Computed values

crystal	symmetry	method	remark	elastic stiffness constant C<sub>11</sub> [GPa]	elastic stiffness constant C<sub>12</sub> [GPa]	elastic stiffness constant C<sub>13</sub> [GPa]	elastic stiffness constant C<sub>33</sub> [GPa]	elastic stiffness constant C<sub>44</sub> [GPa]	elastic stiffness constant C<sub>14</sub> [GPa]
F<sub>2</sub>NiPt	R-3m, rhombohedral	r2SCAN+U+rVV10	elastically unstable	170	78.7	11.1	41.3	-2.7	0.3